DFT results

Calculations on AgPtF5 in C2/c with r2SCAN yield an electronic permittivity of 3.92, an ionic permittivity of 1.71, a refractive index of 1.98, a birefringence of 0.258, a reflectance below the gap of 0.108 and an electronic polarisability of 12.9 Å³ per formula unit.